Calculated properties

Q: What does PBEsol give for CdCa₂As₂ (No. 36)?
A: The formation energy per atom is -0.95 eV/atom.

Task: estimate the PBEsol result for Hg₅Mg₂Te₇ (No. 160).
Answer: formation energy per atom -0.34 eV/atom

Task: estimate the BEEF-vdW result for Al₅Nb₃ (No. 65).
Answer: DOS within ~0.2 eV of EF 0.490 states/eV per atom

Task: estimate the WC result for Y₄SrBaO₈ (No. 216).
Answer: formation energy per atom -3.51 eV/atom

Q: What does MACE-MPA-0 (machine-learned potential) give for LaCaNaBr₆ (No. 143)?
A: The lowest ω_opt(Γ) (< 0 if imaginary) is 44.76 cm⁻¹.

Task: estimate the HSE06 result for LaNaSeS (No. 12) (remark: doubtful: it includes the strain energy of another functional's geometry).
Answer: energy of mixing ΔE_mix (reference states: NaLaSe₂ and NaLaS₂, both in space group R3̄m) 6.009 meV/atom

Task: estimate the SevenNet-0 (machine-learned potential) result for SrMgAu2Al2 (P-3m1).
Answer: lowest ω_opt(Γ) (< 0 if imaginary) 43.60 cm⁻¹

Task: estimate the HSEsol result for TlPtTiLi (No. 216).
Answer: calculated bandgap energy 1.20 eV

Q: What does PBEsol give for MgCdSe2 (Pmn21)?
A: The formation energy per atom is -0.84 eV/atom.

Task: estimate the LDA result for MgTi2Mo (P4/mmm).
Answer: atomic volume 16.8 Å3/atom

Task: estimate the r2SCAN result for Cu₂TaMg (No. 47).
Answer: lowest ω_opt(Γ) (< 0 if imaginary) 138.5 cm⁻¹

Q: What does PBEsol give for LiCsGeF₆ (No. 149)?
A: The lowest ω_opt(Γ) (< 0 if imaginary) is 49.79 cm⁻¹, the relative permittivity εr (electronic contribution, averaged over directions) is 2.009, the zero-frequency electronic refractive index (directional average) is 1.417 and the extraordinary minus ordinary refractive index is 0.012.

Q: What does r2SCAN give for Ru₆MoTi (No. 123) (remark: doubtful: it includes the strain energy of another functional's geometry)?
A: The formation energy per atom is -0.09 eV/atom.

Q: What does HSE06 give for In₂LiIr (No. 225)?
A: The DOS within ~0.2 eV of EF is 0.303 states/eV per atom and the ⟨vF⟩ is 10.89 10⁵ m/s.

Q: What does B3LYP give for AgCuSiSe₃ (No. 4)?
A: The Debye characteristic temperature from elastic data is 238.5 K.

Task: estimate the PBEsol result for SnCu₂Ca₂ (No. 65).
Answer: mass density 5.050 g/cm³, average nearest-neighbour interatomic distance 2.749 Å, unit cell dimension a 4.216 Å, b lattice parameter 13.96 Å, c-axis length 3.643 Å and ⟨d⟩ from the Ca site to its 6 NNs 2.968 Å